Computed values

diamond cubic Si, Tl_Si, net charge -1 e / r2SCAN / distance from Tl to Si (the 4 nearest Si): 2.53 Å / stretching force constant between Tl and Si (the 4 nearest Si): 6.8 eV/Å²